DFT results

At the BEEF-vdW level, lithium manganese bismuth oxide (LiMnBiO) in Pmma shows a maximum local spin moment of 3.213 Bohr magnetons. According to LDA, CoRhAs2 in Pmc21 (remark: doubtful: it includes the strain energy of another functional's geometry) has a ΔEf of -0.42 eV/atom. At the r²SCAN level, Ti5WRe4 intermetallic in P4/mmm (at 4 GPa) shows a compression modulus of 246 GPa. At the r²SCAN+D3(BJ) level, gallium telluride (Ga2Te3) in Fmm2 shows a ΔEf of -0.20 eV/atom. In experiments on Ga2Te3 (F-43m), the formation enthalpy is -193 kJ/mol (298 K, calorimetry). At the HSE06 level, Al2 As8 Bi1 In8 Sb1 in Pm (remark: doubtful: it includes the strain energy of another functional's geometry) shows a ΔEf of -0.34 eV/atom. According to r²SCAN, potassium aluminum telluride (KAlTe2) in I4/mcm has a polycrystalline transverse sound velocity of 1.850 km/s and a Debye temperature ΘD from the average sound velocity of 190.7 K. According to LDA, francium nickel hydride (Fr2NiH4) in I4/mmm (at 4.5 GPa) has a calculated minimum vertical band gap of 1.148 eV. According to MS-PBEl, potassium neodymium oxide (KNdO2) in R-3m has a maximum local spin moment of 2.697 Bohr magnetons. At the r²SCAN level, tin silicide (SnSi7) in P-4m2 (on the lattice of GeSi7) shows a mean NN distance of 2.345 Å and an average of the 4 shortest interatomic distances from the Sn site of 2.494 Å. According to r²SCAN, ScAg5 in C2/m has a ΔEf of -0.10 eV/atom. At the optB88-vdW level, Ti2CoSi2 in P4/mbm shows a density of states N(E) averaged over approximately EF ± 0.2 eV of 0.531 states/eV per atom. According to r²SCAN+rVV10, Mo2VReTe8 in Imm2 has a mean atomic volume of 25.5 A^3/atom.